Calculated properties

[DFT-HSE06] GaS, free-standing 2D crystal: calculated band gap E_g = 3.29 eV
[DFT-PBEsol] La2NiSnO6 (P4/mmm, No. 123), at 6 GPa: magnetic moment = 0.05 Bohr magnetons per atom
[vdW-DF-C09] ordered Sn0.5Ge0.5 (P6_3/mmc, No. 194): density of states within about 0.2 eV of the Fermi energy = 0.541 states/eV per atom, Fermi velocity averaged over the Fermi surface = 10.51 10⁵ m/s
[HSE06@PBE] CsRbPtCl6 (F-43m, No. 216): calculated band gap E_g = 3.37 eV
[DFT (LDA)] Co2PdNi3 (P3m1), -3% biaxial strain in the (0001) plane: density of states within about 0.2 eV of the Fermi energy = 1.154 states/eV per atom, spin polarisation of the electronic states near the Fermi level = -69.86 %, largest local magnetic moment (spin contribution) = 1.672 μB
[DFT-PBE] Pd6SnGeSi (P-6, No. 174): density of states within about 0.2 eV of the Fermi energy = 0.218 states/eV per atom
[SevenNet-0 (machine-learned potential)] ordered Sn0.5Ge0.5HfO3, free-standing 2D crystal, +1% biaxial strain in its plane: total energy per atom referenced to zero strain = 1.753 meV/atom, mean normal membrane stress (tension positive) = 1.115 N/m
[vdW-DF-cx] K5CuSb2 (R-3m, No. 166), +1.2% biaxial strain in the (0001) plane: calculated band gap E_g = 0.91 eV